First-principles data

r²SCAN predicts that the substitutional-interstitial Ru-H pair (Ru on the Mo site) in Mo in Im3̄m (2.85 Å pair in a 108-site cell, 2 host atoms common to both first shells, H–Mo coordination number 4) has a relaxation volume change ΔV_rel on pairing of 0.0 Å^3, a maximum host-atom displacement of 0.09 Å, a partial charge on ruthenium from Bader analysis of -0.81 e, a d_min(Ru-Mo) of 2.72 Å, an offset Δr(Ru) from the lattice site of 0.04 Å and a partial charge on hydrogen from Bader analysis of -0.52 e.

HSE06 on r2SCAN geometries predicts that a Zn atom (bonded to 3 O and 1 H; to 4 O without the defect; 2.15 Å from the defect) at an O vacancy holding one H (charge -1; as H on metal; the missing O was bonded to 1 Ga and 3 Zn; nearest metals Zn at 1.6 Å, Zn at 2.2 Å, Zn at 2.2 Å, Ga at 2.3 Å and Zn at 3.3 Å) in amorphous Ga-Zn oxide (Ga:Zn = 1:5) (remark: such values missed their lab check; a learned potential made the glass; it may ionize in a larger cell; metals trap two of the electrons, and in HSE06 such forms are almost never as stable as charge +1) has a ⁶⁷Zn C_Q of 45.3 MHz.

rev-vdW-DF2//r2SCAN+rVV10 predicts that SiMe4 adsorbed on bare GaN(10-10) (coverage 1.01 per nm², intact) (remark: not checked against measurements) has an E_ads (negative for stable adsorption) of -0.61 eV.

HSE06 predicts that an O monovacancy neighboring a substitutional Mg impurity at the Hf site (V_O–Mg_Hf) in HfO₂ in Pca2₁ (charge +1, spin 1/2, on the O site with 3 Hf at a mean 2.10 Å, about C1 symmetry, nucleus: O with 1 Mg at 2.06 Å and 3 Hf at 2.10 to 2.21 Å, 2.86 Å from the atom with the most spin) (remark: this charge is never the stable one; the electron may be partly the host's own) has an a_iso(¹⁷O) of -3.56 MHz, a ¹⁷O anisotropic hfi parameter (A∥ − a)/2 of -3.56 MHz, a net unpaired spin inside the atomic Voronoi polyhedron of 0.018 electrons, a net s-electron spin within the atom's projector augmented-wave sphere of 0.001 electrons and a net p-electron spin within the atom's projector augmented-wave sphere of 0.017 electrons.